Q: What does DD-PBE0 on HSE06 geometries give for Os replacing Al (Os_Al) in aluminum nitride (AlN) (charge -2, spin 3/2, about C3v symmetry, nucleus: Al with 4 N at 1.87 to 1.90 Å, 5.22 Å from the atom with the most spin, mean of 6 alike)?
A: The quadrupole coupling eQVzz/h of ²⁷Al is 2.37 MHz and the net spin on the atom (in its Voronoi cell) is 0.003 electrons.